Calculated properties

When a neutral missing gold atom in Hf5Fe2Au [I4/mcm, No. 140] (32-atom cell, chemical potentials of the pure elements) is calculated with optB86b-vdW (remark: doubtful: it includes the strain energy of another functional's geometry), the formation energy is 2.77 eV.
We ran PET-OMat-S (machine-learned potential) on a neutral missing zirconium atom in Sc3ZrN4 [Cmmm, No. 65] (32-atom cell, chemical potentials of the pure elements) and found that its formation energy is 5.35 eV.
When a neutral missing strontium atom (20-fold site) in SrPt3 [R-3m, No. 166] (36-atom supercell, Pt-rich conditions) is calculated with r²SCAN+D3(BJ)-ATM, the formation energy is 1.48 eV.
When a neutral missing cobalt atom (site 1 of 4) in Ti3NbCo8 [Cm, No. 8] (36-atom cell, chemical potentials of the pure elements) is calculated with SevenNet-l3i5 (machine-learned potential), the formation energy is 1.31 eV.
When a neutral Cr-on-Zn antisite (3-fold site) in CrZnSF5 [P1] (32-atom cell, from the pure elements) is calculated with r²SCAN+rVV10 (remark: doubtful: it includes the strain energy of another functional's geometry), the formation energy is -0.89 eV.
When a neutral Se vacancy in a sheet of Pd5SnSe2 (32-atom cell, from the pure elements) is calculated with DFT (r2SCAN) (remark: doubtful), the formation energy is 1.69 eV.
We ran hybrid DFT (HSE06) on a neutral missing gallium atom in Ga2AlSb3 [Cm, No. 8] (36-atom cell, chemical potentials of the pure elements) (remark: doubtful: it includes the strain energy of another functional's geometry) and found that its formation energy is 3.05 eV.
We ran BEEF-vdW on a neutral iron-on-platinum antisite (site 1 of 2) in FePt3 [I4/mmm, No. 139] (32-atom supercell, Fe-rich conditions) (remark: doubtful: it includes the strain energy of another functional's geometry) and found that its formation energy is -0.72 eV.
When a neutral Al vacancy in a sheet of AlSCl (36-atom cell, from the pure elements) is calculated with DFT (LDA) (remark: doubtful: it includes the strain energy of another functional's geometry), the formation energy is 6.36 eV.
When a neutral missing lithium atom in LiCuAl2Se4 [I-4, No. 82] (64-atom cell, chemical potentials of the pure elements) is calculated with PET-OMat-S (machine-learned potential), the formation energy is 2.00 eV.
When a neutral oxygen interstitial in Ta4V2C3 [P3m1, No. 156] (36-atom cell, chemical potentials of the pure elements) is calculated with DFT (LDA) (remark: doubtful: it includes the strain energy of another functional's geometry), the formation energy is -3.50 eV.
When a neutral missing arsenic atom (5-fold site) in La2Ir4InAs3 [P-4m2, No. 115] (30-atom cell, chemical potentials of the pure elements) is calculated with DFT (r2SCAN), the formation energy is 3.08 eV.